Rb2RhF6 in P-3m1, (11-20) surface, 8.8 Å film / DFT (PBEsol) / calculated band-gap energy 0.0 eV
monoclinic Ta3WAs4 in Cc, no. 9 / SevenNet-l3i5 (machine-learned potential) (remark: doubtful: it relaxed to a cell whose proportions differ from the given one's by over 8%) / Hill-averaged shear modulus GH 58.76 GPa / aggregate Young's modulus Y (VRH) 156.1 GPa / frequency of the highest optical mode at Γ in the computed cell 245.2 1/cm / enthalpy of mixing ΔH_mix from the Pnma end members WAs and TaAs -13.60 meV atom⁻¹ / Poisson's ratio (Voigt–Reuss–Hill average) 0.328 / longitudinal sound velocity vl (polycrystalline) 4.330 km/s
hexagonal La3HfSb5 in P63/mcm, no. 193, point defect Va(La)⁰, 36-site supercell / r2SCAN meta-GGA / mean outward relaxation of the nearest neighbours around the defect -0.001 Å / largest atomic shift in the host crystal 0.196 Å
hexagonal Ba2LaAg6 in P6/mmm, no. 191 / DFT (PBEsol) / atomic volume 26 Å³ per atom